ωB97M-V/SMD//B3LYP-D4 run on first activated complex formed as HF splits the zirconium–oxygen bond of Zr(OH)3-OZr(OH)3 (a cluster mimicking ZrO2) in aqueous solution, 4 further explicit waters, etchant at 1 mol/L, a path on which the metal first binds the new group; at this point: Zr-F forms finished: bond order (Wiberg) of the Zr–O linkage to the departing fragment = 0.80, intrinsic atomic orbital partial charge on the central zirconium atom = 1.76 e, intrinsic atomic orbital (IAO) charge of the departing oxygen = -0.81 e, Zr-F WBO (bond being formed) = 0.07
ωB97M-V/SMD//B3LYP-D4 run on the transition state in the aqueous cleavage of the Zr-O bond of Zr(OH)3-OZr(OH)3 (a cluster model of ZrO2) by water, 1 further explicit water, in pure water, hydrolysis; at this point: Zr-O breaks finished: bond order (Wiberg) of the Zr–O linkage to the departing fragment = 0.06, intrinsic atomic orbital partial charge on the central zirconium atom = 1.83 e, intrinsic atomic orbital (IAO) charge of the departing oxygen = -0.85 e